{"compound": "Y2Pt2Sn", "space_group": "P4/mbm", "method": "PBEsol", "elastic tensor component C33 [GPa]": 149.3, "elastic tensor component C44 [GPa]": 52.11, "Poisson's ratio νH in the Hill approximation": 0.335, "aggregate compressional wave velocity VP [km/s]": 3.979, "S-wave velocity of the polycrystalline material [km/s]": 1.985, "ΘD (elastic) [K]": 239.0}
{"compound": "Al6NP4As", "space_group": "Pm", "system": "substitutional Sb impurity at the P site (Sb_{P}) (site 4 of 4), on 1 of 8 sublattice sites", "method": "r²SCAN+SOC", "theoretical highest occupied to lowest unoccupied eigenvalue gap [eV]": 0.052}
{"compound": "Ge3Ga2Si31", "space_group": "Fmm2", "system": "distant dopant pair", "method": "r²SCAN+SOC", "theoretical largest gap near EF [eV]": 0.227, "theoretical highest occupied to lowest unoccupied eigenvalue gap [eV]": 0.000}
{"compound": "VWSn", "space_group": "I4/mmm", "system": "(1 1 0) surface plane, 6.7-Å-thick slab", "method": "HSE06", "remark": "doubtful", "work function φ [eV]": 4.67}
{"compound": "Ca2LaBiO6", "space_group": "R-3", "system": "(11-20) surface plane, 12.0-Å-thick slab", "method": "PBEsol+D3(BJ)", "remark": "doubtful: it includes the strain energy of another functional's geometry", "surface energy σ [J/m^2]": 1.31}
{"compound": "Cs2Cu2Cd2Se3S", "space_group": "Cm", "method": "vdW-DF2", "average volume per atom [Å³ per atom]": 32.7}
{"compound": "Ge2SbSe3", "space_group": "P-1", "system": "neutral Sb self-interstitial (Sb_{i}), 36-atom supercell, referenced to the pure elements", "method": "PET-OMat-S (machine-learned potential)", "remark": "doubtful: it includes the strain energy of another functional's geometry", "defect formation enthalpy ΔHf [eV]": 1.29}
{"compound": "Pd2Au7", "space_group": "P-31m", "method": "HSE06", "remark": "doubtful: it includes the strain energy of another functional's geometry", "heat of formation [eV/atom]": -0.08}
{"compound": "FePd3Cu", "space_group": "Cmcm", "system": "(0 0 1) surface plane, 5.8-Å-thick slab", "method": "HSE06", "remark": "doubtful: the cells may be in different spin or electronic states, so their differences needn't come from the stated change", "magnetization M [μ_B/atom]": 0.84}
{"compound": "W4Mo", "space_group": "I4/m", "system": "(1 0 0) surface plane, 10.6-Å-thick slab", "method": "PBEsol", "density of states N(E) averaged over approximately EF ± 0.2 eV [states/eV per atom]": 0.735}
{"compound": "Hf3Ti2S5Se5", "space_group": "Cm", "method": "BEEF-vdW", "remark": "doubtful: it includes the strain energy of another functional's geometry", "heat of formation [eV/atom]": -1.35}
{"compound": "CaIr2SiGe", "space_group": "P4/nmm", "method": "r²SCAN-L", "density of states N(E) averaged over approximately EF ± 0.2 eV [states/eV per atom]": 0.471}